Computed values

Task: estimate the r²SCAN+rVV10 result for InGaThBr6 (space group P-31c).
Answer: shortest Th–Br distance 2.85 angstrom, shortest Ga–Br distance 3.06 angstrom and shortest In–Br distance 3.24 angstrom

Q: What does r2SCAN give for La2PdPt (space group R-3m)?
A: The 5d-projected electron count per La site in the occupied bands is 2.0, the centre of gravity of the occupied La 5d states with respect to the Fermi energy is -2.60 eV, the 4f-projected electron count per La site in the occupied bands is 0.2, the centre of gravity of the occupied La 4f states with respect to the Fermi energy is -2.47 eV, the 4d-projected electron count per Pd site in the occupied bands is 9.3 and the centre of gravity of the occupied Pd 4d states with respect to the Fermi energy is -3.35 eV.

Task: estimate the r2SCAN result for Sc2CoGa2 (space group C2/m).
Answer: mean Bader charge on scandium atoms 1.52 e, mean Bader charge on cobalt atoms -1.09 e and mean Bader charge on gallium atoms -0.98 e

Task: estimate the r2SCAN result for BaIr2Al3 (space group Cmcm).
Answer: bulk modulus B 111 GPa

Q: What does r2SCAN give for Na2ClF (space group P4/nmm)?
A: The hole eff. mass (ab plane) is 3.5 m₀ and the effective hole mass along the crystallographic c axis is 32 m₀.

Task: estimate the r2SCAN result for Ta3V3Sn2 (space group R32).
Answer: atomic volume 17.0 A^3/atom

Q: What does r2SCAN give for TiNbNi6 (space group P-6m2)?
A: The average interband ε₂ between 800 and 2500 nm is 33.

Q: What does r2SCAN give for MgPt6Bi (space group P4/mmm) (remark: metallic, and in good metals electrons carry most of the heat)?
A: The Pugh's ratio B/G is 3.28, the vl is 3.93 km s⁻¹, the transverse elastic wave velocity vt is 1.83 km s⁻¹, the average elastic wave velocity vm is 2.06 km s⁻¹, the Debye temperature (ΘD) is 242 K and the minimum lattice thermal conductivity is 0.66 W/m-K.

Task: estimate the HSE06 result for CoIrPd (space group I4mm).
Answer: calculated energy gap 0.00 eV

Q: What does r²SCAN+rVV10 shifted to the HSE06 gap give for Sr2Ca2Bi2Se (space group I4/mmm)?
A: The calculated onset energy in excess of the band gap Eg is 0.20 eV, the photon energy at which the direct absorption coefficient reaches 10 μm⁻¹ is 1.59 eV, the α_dir(589 nm) is 23 per μm and the η_max of an ideal 0.5 μm thick solar cell (direct transitions only) is 26.5 %.

Task: estimate the r²SCAN+rVV10 result for Ba5GeBr5 (space group C2/m).
Answer: electronic density of states at the Fermi level N(EF) 0.31 per eV per atom

Task: estimate the r²SCAN+rVV10 result for Sr2SnGeN (space group P2_1/m).
Answer: shortest Ge–N distance 1.87 angstrom, shortest Sr–N distance 2.49 angstrom and shortest Sn–Ge distance 2.65 angstrom

Q: What does r²SCAN+rVV10 give for Tl2AuAsS4 (space group P2_1/m)?
A: The electric field gradient Vzz at As is 3.99 ×10²¹ V/m², the quadrupole asymmetry parameter for arsenic is 0.94, the unsigned quadrupole coupling constant (QCC) of As is 30.0 MHz and the highest zero-field quadrupole resonance frequency of the As nuclei is 17.1 MHz.

Q: What does r2SCAN give for RbCr3S3 (space group P63/m)?
A: The shortest Cr–S distance is 2.41 angstrom and the shortest Rb–S distance is 3.50 angstrom.

Q: What does r2SCAN give for VPt6Sn (space group P4/mmm)?
A: The bulk modulus B is 234 GPa.

Task: estimate the r²SCAN+U result for TlPuVCl6 (space group P-31c).
Answer: electric field gradient Vzz at Cl -5.79 ×10²¹ V/m², quadrupole asymmetry parameter for chlorine 0.48, unsigned quadrupole coupling constant (QCC) of Cl 11.4 MHz and highest zero-field quadrupole resonance frequency of the Cl nuclei 5.94 MHz

Q: What does r²SCAN+rVV10 give for ordered Na0.5Li0.5YTe2 (space group P2/m)?
A: The E_hull is 7 meV per atom, the crystal binding energy relative to isolated atoms is 4.23 eV/atom, the D_calc is 5.00 g/cm³ and the ΔHf (incl. SOC) is -1.539 eV/atom.

Task: estimate the r²SCAN + spin-orbit coupling result for CsLu2CuS4 (space group Cmcm).
Answer: band gap Eg including spin-orbit coupling (r2SCAN) 1.36 eV

Q: What does r²SCAN+U shifted to the HSE06 gap give for Mn2VO6 (space group P4_2/mnm)?
A: The calculated onset energy in excess of the band gap Eg is 0.47 eV, the photon energy at which the direct absorption coefficient reaches 10 μm⁻¹ is 1.72 eV, the α_dir(589 nm) is 14 per μm and the η_max of an ideal 0.5 μm thick solar cell (direct transitions only) is 19.0 %.

Task: estimate the r²SCAN+rVV10 result for Ba2AuInTe5 (space group Cmc2_1).
Answer: average volume of barium atoms by Bader partitioning 29.0 Å^3, average volume of gold atoms by Bader partitioning 28.2 Å^3, average volume of indium atoms by Bader partitioning 23.1 Å^3 and average volume of tellurium atoms by Bader partitioning 42.0 Å^3

Q: What does r2SCAN give for Ta4GaSi (space group P4/mcc)?
A: The CIELAB lightness L* is 78, the CIE 1976 a* coordinate is -1, the CIE b* is 2 and the C* (CIELAB color) is 2.

Task: estimate the r2SCAN result for NbV2B4 (space group Immm).
Answer: plasma energy 4.86 eV, r.m.s. Fermi speed 4.77 ×10⁵ m/s, figure of merit ρ0λ 10.4 ×10⁻¹⁶ Ω m², minimum plasma frequency 4.57 eV, largest principal plasma frequency 5.26 eV and product of resistivity and electron mean free path along the most favourable axis 8.54 ×10⁻¹⁶ Ω m²

Task: estimate the r2SCAN result for La3PtIn3Ge2 (space group P-62m).
Answer: electric field gradient Vzz at La -2.56 ×10²¹ V/m², quadrupole asymmetry parameter for lanthanum 0.79, unsigned quadrupole coupling constant (QCC) of La 12.7 MHz, highest zero-field quadrupole resonance frequency of the La nuclei 2.55 MHz, electric field gradient Vzz at In -10.9 ×10²¹ V/m² and quadrupole asymmetry parameter for indium 0.02

Task: estimate the r²SCAN+U result for Sr3CoFe2O9 (space group C2/m).
Answer: orbital-resolved DOS at EF for Sr 4d (eV⁻¹ per Sr atom) 0.001, orbital-resolved DOS at EF for Co 3d (eV⁻¹ per Co atom) 0.053, orbital-resolved DOS at EF for Fe 3d (eV⁻¹ per Fe atom) 0.092 and orbital-resolved DOS at EF for O 2p (eV⁻¹ per O atom) 0.095

Task: estimate the r2SCAN result for Ca2MgAg4Ga3 (space group P-4m2).
Answer: formation energy from the elements -0.28 eV/atom

Q: What does r²SCAN+U+rVV10 give for amarantite (Fe2O(SO4)2·7H2O)?
A: The elastic constant C45 is 3.2 GPa, the elastic constant C46 is -0.4 GPa and the elastic constant C56 is -1.6 GPa.

Task: estimate the r²SCAN+rVV10 result for C12H10Cu2N4O8 (space group P2_1/c).
Answer: average volume of copper atoms by Bader partitioning 10.0 Å^3, average volume of carbon atoms by Bader partitioning 7.7 Å^3, average volume of oxygen atoms by Bader partitioning 15.9 Å^3, average volume of nitrogen atoms by Bader partitioning 12.4 Å^3 and average volume of hydrogen atoms by Bader partitioning 5.7 Å^3

Task: estimate the r²SCAN+U+rVV10 result for CoSO4·4H2O (space group P21/c).
Answer: average on-site plus induced spin moment μs per Co 3 Bohr magnetons

Q: What does r²SCAN+rVV10 give for MgPSeS2 (space group C2/m)?
A: The shear modulus μ is 17.6 GPa, the elastic modulus (E) is 43.8 GPa, the Poisson coefficient is 0.24, the D_calc is 2.98 g/cm³, the bulk modulus is 22.5 GPa and the universal anisotropic index is 6.0.

Q: What does r2SCAN give for Sr13Al6Si8O (space group C2/m)?
A: The formation energy from the elements is -0.66 eV/atom.

Q: What does r2SCAN give for LaNi2GeP (space group P4/nmm)?
A: The plasma energy is 4.33 eV, the r.m.s. Fermi speed is 4.84 ×10⁵ m/s, the figure of merit ρ0λ is 13.6 ×10⁻¹⁶ Ω m², the minimum plasma frequency is 3.64 eV, the largest principal plasma frequency is 4.63 eV and the product of resistivity and electron mean free path along the most favourable axis is 11.7 ×10⁻¹⁶ Ω m².

Q: What does HSE06 give for Ag3Al2F9 (space group R-3c)?
A: The calculated minimum direct energy gap is 4.54 eV, the calculated Eg (with SOC) is 4.32 eV and the calculated minimum direct band gap with spin-orbit coupling is 4.36 eV.